First-principles data

When the etch step (*O)SiF3 + Cl(g) → *O• + SiClF3(g) (Cl• breaking the last Si-O back bond, from the Si side; once the site has reacted with 1 HF) on a-SiO2 with 4.1 F/nm² (initial Si site coordination: 3 F at 1.56/1.56/1.57 Å + 1 O at 1.60 Å, A_cell = 1.45 nm²) is calculated with transition-state theory on r²SCAN+rVV10 (remark: this method missed its lab check on barriers; one patch of a glass that a learned potential made; one site of one small amorphous model; semilocal DFT tends to lower or remove radicals' barriers; the products lie above the transition state; the surface is metastable, as it has a lower form; without the halogen atom's spin-orbit coupling), the common logarithm of the reaction frequency per free site in s⁻¹ at 25 °C, gas supplied at 1 Torr is -9.5, the common logarithm of the reaction frequency per free site in s⁻¹ at 250 °C, gas supplied at 1 Torr is -3.8 and the common logarithm of the reaction frequency per free site in s⁻¹ at 600 °C, gas supplied at 1 Torr is -0.7.